DFT results

Q: What does optB86b-vdW on r²SCAN geometries give for Au_i diffusion in hafnium mononitride (Fm-3m, #225) (remark: not checked against measurements)?
A: The migration barrier (in all three dimensions) is 2.67 eV, the solution energy at the highest saddle (against bulk Au) is 13.02 eV, the energy of the true interstitial above the lowest form, where it takes a host atom's site is 2.58 eV and the migration barrier as a true interstitial, never resting on a host atom's site is 0.08 eV.

Q: What does DFT-PBEsol give for the Si adatom on Si-terminated C49 HfSi2(021) (ideal cut) (remark: the same calculation in r2SCAN missed its lab check on pure metals' adatoms; a lower path may exist; another, rearranged cut of this plane is lower; this ideal face wouldn't be stable in equilibrium)?
A: The migration barrier (across [100]) is 1.34 eV.